First-principles data

1. melt-quenched amorphous InGaZnO4 (quench rate 3 K/ps), In atom (neighbours O at 2.09, 2.11, 2.13, 2.18 and 2.23 Å; nearest metal Zn at 2.97 Å; 2.16 Å from the defect) at an O vacancy holding one H (charge 0; as H on metal; the missing O was bonded to 3 In; nearest metals In at 2.1 Å, In at 2.1 Å, In at 2.2 Å, Zn at 2.9 Å and Ga at 3.5 Å): LAK on r2SCAN geometries (remark: a learned potential made the glass; it may ionize in a larger cell; this form is never the stable one in HSE06) N_s↑ − N_s↓ in the atom's PAW sphere 0.030 electrons, on-site p spin magnetisation within the PAW radius 0.029 electrons, d component of the site-projected spin magnetisation (PAW sphere) 0.008 electrons
2. gallium zinc oxide (amorphous, 1 Ga per 1 Zn), Ga atom (neighbours O at 1.83 and 1.89 Å; H at 1.56 Å; nearest metal Zn at 2.54 Å; 1.56 Å from the defect) with the most spin in its sphere at an O vacancy holding one H (charge 0; as H on metal; the missing O was bonded to 1 Ga and 2 Zn; nearest metals Ga at 1.6 Å, Zn at 1.7 Å, Zn at 2.3 Å, Ga at 3.2 Å and Ga at 3.4 Å): LAK on r2SCAN geometries (remark: a learned potential made the glass; this form is never the stable one in HSE06) N_s↑ − N_s↓ in the atom's PAW sphere 0.039 electrons, on-site p spin magnetisation within the PAW radius 0.114 electrons, d component of the site-projected spin magnetisation (PAW sphere) 0.013 electrons
3. amorphous In-Ga-Zn oxide (In:Ga:Zn = 1:3:2), H atom (neighbours Zn at 1.71 Å (which has 4 O), Zn at 1.86 Å (3 O); nearest O at 2.41 and 2.43 Å) with the most spin in its sphere at interstitial H (charge 0; as H on metal; nearest metals Zn at 1.7 Å, Zn at 1.9 Å, Zn at 2.7 Å, In at 2.8 Å and Zn at 2.8 Å): LAK on r2SCAN geometries (remark: a learned potential made the glass; this form is never the stable one in HSE06) N_s↑ − N_s↓ in the atom's PAW sphere 0.206 electrons
4. indium gallium oxide (amorphous, 1 In per 5 Ga), In atom (neighbours O at 2.10, 2.12, 2.18, 2.20, 2.26 and 2.38 Å; nearest metal Ga at 2.95 Å; 4.54 Å from the defect) at an O vacancy holding one H (charge 0; as H on metal; the missing O was bonded to 3 Ga; nearest metals Ga at 1.7 Å, Ga at 1.8 Å, Ga at 2.2 Å, Ga at 3.4 Å and Ga at 3.5 Å): LAK on r2SCAN geometries (remark: a learned potential made the glass; it may ionize in a larger cell; this form is never the stable one in HSE06) N_s↑ − N_s↓ in the atom's PAW sphere 0.003 electrons, on-site p spin magnetisation within the PAW radius 0.000 electrons, d component of the site-projected spin magnetisation (PAW sphere) 0.000 electrons
5. amorphous Ga-Zn oxide (Ga:Zn = 5:1), Ga atom (neighbours O at 1.81, 1.82, 1.84 and 1.92 Å; nearest metal Ga at 2.95 Å; 2.69 Å from the defect) at an O vacancy holding two H (charge +1; as unbonded H and H on metal; the missing O was bonded to 3 Ga; nearest metals Ga at 1.7 Å, Ga at 2.1 Å, Ga at 2.5 Å, Ga at 3.0 Å and Ga at 3.4 Å): HSE06 on r2SCAN geometries (remark: a learned potential made the glass; this form is never the stable one in HSE06) N_s↑ − N_s↓ in the atom's PAW sphere -0.002 electrons, on-site p spin magnetisation within the PAW radius -0.003 electrons, d component of the site-projected spin magnetisation (PAW sphere) -0.001 electrons
6. indium zinc oxide (amorphous, 1 In per 5 Zn), H atom (neighbours Zn at 1.84 Å (which has 4 O), In at 2.00 Å (4 O); nearest O at 2.60 and 2.72 Å) at an O vacancy holding one H (charge 0; as H on metal; the missing O was bonded to 2 In and 1 Zn; nearest metals In at 2.3 Å, Zn at 2.5 Å, Zn at 2.6 Å, In at 2.7 Å and In at 2.8 Å): r2SCAN (remark: a learned potential made the glass; the structure isn't a minimum in HSE06; this form is never the stable one in HSE06) N_s↑ − N_s↓ in the atom's PAW sphere 0.018 electrons
7. amorphous In-Ga-Zn oxide (In:Ga:Zn = 1:1:2), O atom (neighbours Ga at 1.88 Å (which has 4 O), Zn at 2.00 Å (4 O), In at 2.10 Å (4 O), Zn at 2.21 Å (5 O); 3.78 Å from the defect) at an O vacancy (charge +1; the missing O was bonded to 2 In and 2 Zn; nearest metals In at 2.0 Å, Zn at 2.0 Å, In at 2.5 Å, Zn at 2.6 Å and Zn at 3.5 Å): HSE06 on r2SCAN geometries (remark: a learned potential made the glass; this form is never the stable one in HSE06) N_s↑ − N_s↓ in the atom's PAW sphere 0.004 electrons, on-site p spin magnetisation within the PAW radius 0.041 electrons
8. In-Ga-Zn oxide (amorphous, 1:3:6 metal atomic ratio), Ga atom (neighbours O at 1.80, 1.85, 1.85 and 1.88 Å; nearest metal Zn at 2.94 Å; 2.54 Å from the defect) at interstitial H (charge 0; as H on metal; nearest metals Zn at 1.7 Å, Zn at 1.7 Å, Ga at 2.5 Å, Zn at 2.9 Å and In at 3.4 Å): LAK on r2SCAN geometries (remark: a learned potential made the glass; the structure isn't a minimum in HSE06; this form is never the stable one in HSE06) N_s↑ − N_s↓ in the atom's PAW sphere -0.002 electrons, on-site p spin magnetisation within the PAW radius -0.004 electrons, d component of the site-projected spin magnetisation (PAW sphere) -0.001 electrons
9. In-Ga-Zn oxide (amorphous, 3:1:2 metal atomic ratio), Zn atom (neighbours O at 1.92, 2.00, 2.05 and 2.05 Å; H at 1.90 Å; nearest metal Ga at 3.00 Å; 1.9 Å from the defect) at interstitial H (charge 0; as H on metal; nearest metals Zn at 1.9 Å, In at 2.1 Å, In at 2.4 Å, Zn at 2.8 Å and In at 3.3 Å): HSE06 on r2SCAN geometries (remark: a learned potential made the glass; the structure isn't a minimum in HSE06; this form is never the stable one in HSE06) N_s↑ − N_s↓ in the atom's PAW sphere -0.006 electrons, on-site p spin magnetisation within the PAW radius -0.005 electrons, d component of the site-projected spin magnetisation (PAW sphere) 0.042 electrons